Simulation summary

## SF4 adsorbed on bare monoclinic ZrO2(-111), coverage 0.75 per nm², intact
r²SCAN+rVV10 results
remark: at best metastable, as a reacted form is lower in r2SCAN+rVV10
shortest bond from adsorbate F to surface Zr: 2.19 Å
largest S-F bond length change upon adsorption: 0.268 Å